First-principles data

compound & symmetry & system & theory & lattice constant a [Å] & lattice constant b [Å] & lattice constant c [Å] & mean distance from the doped site to its 6 nearest neighbours [Å] & change in volume per atom [%] \\
\hline
YSc5N6 & C2/m & Mn substituting for Sc (site 3 of 3), 1 in 15 & DFT-PBE & 10.68 & 3.223 & 9.107 & 2.171 & -1.758 \\